Calculations on I4/m Ba2CaWO6(112) on C2/m SrBi2O4(100) with r2SCAN+rVV10 with HSE06 band edges yield a barrier height for holes going from Ba$_{2}$CaWO$_{6}$ to SrBi$_{2}$O$_{4}$ of -0.57 eV and a barrier height for electrons going from SrBi$_{2}$O$_{4}$ to Ba$_{2}$CaWO$_{6}$ of 0.14 eV.

With r2SCAN+rVV10, we obtain for a tetragonal Ga$_{2}$AsP(100) [zincblende (110)]/tetragonal AlGaAs$_{2}$(100) [zincblende (110)] junction (remark: not checked against measurements) a barrier height for holes going from Ga$_{2}$AsP to AlGaAs$_{2}$ of 0.06 eV and a barrier height for electrons going from AlGaAs$_{2}$ to Ga$_{2}$AsP of 0.08 eV.